Calculated properties

monoclinic zirconium dioxide, substitutional magnesium impurity at the zirconium site paired with a substitutional silicon impurity at the zirconium site, charge -1, spin 1/2, about C1 symmetry, nucleus: Zr with 7 O at 2.04 to 2.30 Å, 2.15 Å from the atom with the most spin / DD-PBE0 on HSE06 geometries (remark: this charge is never the stable one; the isotropic part is numerically unsure by about 3 MHz; the isotropic part lacks core polarization) / ⁹¹Zr isotropic hyperfine coupling constant 8.41 MHz